First-principles data

Calculations on the gas-phase reaction Zn(C2H5)2 → Zn(CH3CH) + C2H6 with ωB97M-V//PBE0-D3(BJ) (remark: not checked against measurements) yield a Δ_rH(298 K) of 254.5 kJ mol⁻¹.
With r²SCAN, we obtain for an excess nitrogen atom in a-Ti35Al15N50 (ensemble average over cells, no zero-point contribution) (remark: not checked against measurements; an unconverged hop may be higher; exchange with the host's own atoms wasn't searched, and may be easier; for H in metallic glasses such barriers are mostly above the measured ones; a learned potential made the glass) an energy barrier to permeation per permeating atom measured from gas-phase N2 of 1.14 eV and an activation energy of the diffusion coefficient of 3.36 eV.
With RPBE//rev-vdW-DF2, we obtain for N2H4* dissociating to NH2NH* + H* on Ru(10-15) at 2.4 Me-amd/nm² (1.69 nm² cell, Me-amd: N,N'-dimethylacetamidinate) (remark: the barrier may be too high, as the path starts above the reactants' lowest state; any barrier to entering the layer is left out) an apparent activation energy relative to the gas-phase reactant of 0.80 eV.
With HSE06 on r2SCAN geometries, we obtain for B interstitial at the 30° Shockley partial dislocation in C (carbon) (Fd-3m) (Burgers vector 1/6⟨112⟩, line along ⟨110⟩, glide plane (111), core structure: glide set, with its core atoms paired along the line, one defect per 10.1 Å of line) (remark: not checked against measurements) a ground-state charge of the core-segregated defect with E_F at the middle of the band gap of 0.00 e, a lowest-formation-energy charge state in the bulk crystal, E_F at midgap of -1 e, a core-site defect level (+1/0) above bulk E_v of 1.72 eV, a core-site defect level (0/-1) above bulk E_v of 2.80 eV, a core-site defect level (-1/-2) above bulk E_v of 3.60 eV and a (+1/0) transition level above the bulk valence band maximum for the defect in bulk material of 1.15 eV.